crystal  symmetry  method  plasma frequency ω<sub>p</sub> [eV]  rms Fermi velocity ⟨v_F²⟩^(1/2) [×10⁵ m/s]  λ × ρ<sub>0</sub> [×10⁻¹⁶ Ω m²]  ω<sub>p</sub>,min [eV]  ħω_p (max) [eV]  product of bulk resistivity and mean free path (ρ<sub>0λ</sub>) along the optimal axis [×10⁻¹⁶ Ω m²]
TaIr4Al3  P4/mmm  r2SCAN  5.61  9.04  14.7  5.36  5.73  13.4